{"formula": "BAs (F-43m) with S replacing 1.56% of the As atoms (5.7×10²⁰ cm⁻³)", "case": "periodically repeated neutral dopants, lattice constants fixed at the undoped r2SCAN values, no SOC", "xc": "LAK on r2SCAN geometries", "remark": "not checked against measurements", "dopant scattering potential for electrons (rms matrix element times cell volume, between states 0.66 Å⁻¹ apart and 0.01 eV from the band edge) [eV Å³]": 25}
{"formula": "ZnO (P63mc) with Mn on 2.78% of the Zn sites (1.2×10²¹ cm⁻³)", "case": "periodic array of neutral dopants, at the undoped r2SCAN lattice, no spin-orbit coupling", "xc": "r2SCAN", "remark": "not checked against measurements", "dopant scattering potential for electrons (rms matrix element times cell volume, between states 0.60 Å⁻¹ apart and 1.05 eV from the band edge) [eV Å³]": 24}
{"formula": "SnO2 (P42/mnm) with I on 1.04% of the O sites (5.7×10²⁰ cm⁻³)", "case": "periodic array of neutral dopants, at the undoped r2SCAN lattice, site symmetry m, no spin-orbit coupling", "xc": "LAK on r2SCAN geometries", "remark": "not checked against measurements; another form is close in energy, and other methods may prefer it", "dopant scattering potential for electrons (rms matrix element times cell volume, between states 0.57 Å⁻¹ apart and 1.07 eV from the band edge) [eV Å³]": 83}
{"formula": "diamond (space group Fd-3m) doped with 3.12 at.% substitutional arsenic on carbon sites (5.5×10²¹ atoms/cm³)", "case": "periodically repeated neutral dopants, lattice constants fixed at the undoped r2SCAN values, no SOC", "xc": "HSE06 on r2SCAN geometries", "remark": "not checked against measurements", "dopant scattering potential for electrons (rms matrix element times cell volume, between states 1.25 Å⁻¹ apart and 0.34 eV from the band edge) [eV Å³]": 15}